Simulation summary

IrNiSi$_2$ (Pmm2)
functional: r2SCAN
electron-phonon coupling parameter: 0.597
electron mean free path at 300 K: 8.213 nm

ordered Cs$_{0.4}$Na$_{0.6}$H (C2/m)
functional: PBEsol
atomic volume: 19.9 Å³/atom

Br$_4$K$_2$RbTl (P2/m), (001)-plane biaxial strain: +3.6%, cell clamped out of plane
functional: HSE06
theoretical band gap: 4.67 eV

CsKZn2P2 (P-3m1)
functional: r2SCAN
direction-averaged hole mass m$_h$ (harmonic mean): 0.223 mₑ

AuTiZn$_2$ (Fm$\bar{3}$m)
functional: vdW-DF-cx
atomic volume: 14.9 Å³/atom

BaMg2Au2 (I4/mmm)
functional: r2SCAN
ρ$_{ph}$(300 K) in the ab plane: 13.05 μΩ cm
phonon contribution to the c-axis resistivity at 300 K: 20.55 μΩ cm
electron-phonon coupling parameter: 0.284
electron mean free path at 300 K: 11.72 nm

Ce$_2$N$_2$S (P$\bar{3}$m1), with the lattice vectors of Ce$_2$N$_2$Se
functional: PBEsol
frequency of the lowest Γ-point optical mode (negative values denote imaginary frequencies): 111.9 cm-1

Ca$_2$O$_7$Sb$_2$ (P$\bar{1}$)
functional: PBEsol
static relative permittivity: 10.3

ordered Cd$_{0.8}$Zn$_{0.2}$Se$_{0.2}$Te$_{0.8}$ (R3m)
functional: WC
ΔH$_f$: -0.29 eV/atom

CrB-type ScSi, at a pressure of 7.5 GPa
functional: PBEsol
frequency of the lowest Γ-point optical mode (negative values denote imaginary frequencies): 200.3 cm-1

Cd2GeSiP4 (I-4)
functional: r2SCAN+SOC
ΔH$_f$: -0.23 eV/atom

F$_6$TiZn (Fm$\bar{3}$m)
functional: RPA@r2SCAN
ΔH$_f$: -3.10 eV/atom

GaNb$_5$ (P2/m), uniaxial strain ∥ [100]: +1.5%, transverse dimensions constant
functional: HSE06
theoretical band gap: 0.00 eV

MoNbW$_4$ (C2/m), uniaxial strain ∥ [010]: +3%, transverse dimensions constant
functional: TPSS
electronic DOS in a window of about ±0.2 eV centered on the Fermi energy: 0.405 states/eV per atom

CsI$_3$Pb (Cmcm)
functional: PET-OMat-S (machine-learned potential)
frequency of the lowest Γ-point optical mode (negative values denote imaginary frequencies): 19.77 cm-1

Al5PAs2Sb2 (Imm2)
functional: HSE06
frequency of the lowest Γ-point optical mode (negative values denote imaginary frequencies): 59.84 cm-1